Calculated properties

crystal; space group; case; theory; remark; m_loc(Nb), q = -1, PAW-sphere projection [μ_B]
α-AlF3; R-3c, rhombohedral; Nb substitutional on Al (Nb_Al); r²SCAN; the spin is unsure; 2.34